Calculated properties

Within HISS, Y2Ir4GaGe3 [P-4m2] is found to have an electronic density of states near the Fermi level (within about 0.4 eV) of 0.405 states/eV per atom.
Within PET-OMat-S (machine-learned potential), CoIr2Cu3Al3 [Fmm2] is found to have a V/N of 13.0 Å^3/atom.
Hf8Ru2CoRh [I4/mmm] was studied in DFT-r2SCAN, where its formation energy equals -0.49 eV atom⁻¹.
BaSrIn4P4 [P2/m] was studied in evGW0@r²SCAN, where its calculated bandgap energy equals 0.73 eV.